LDA on r²SCAN+rVV10 geometries predicts that a shorted capacitor with O-ended RuO2(100) electrodes on both sides of monoclinic (P21/c) ZrO2 (001) (8 cation planes thick, clamped to the polar phase's lattice, twofold axis a along the polar phase's long axis, rutile RuO2 strained to fit the film, abrupt single-domain model) (remark: not checked against measurements; an electrode reconstructed; an energy is sensitive to spin; an electrode reconstructed in the reference capacitor; the film didn't stay polar in the reference capacitor) has an energy relative to the same capacitor with a film that started polar of 33 meV per formula unit.